Computed values

Formula & Symmetry & System & Method & Remark & M_tot (q = 0) [μ_B] \\
\hline
monoclinic HfO2 & P21/c & Ca on Hf's site next to Sr on Hf's site & HSE06 & the host may rearrange around Ca_Hf–Sr_Hf(0); another spin is within 0.1 eV & 2 \\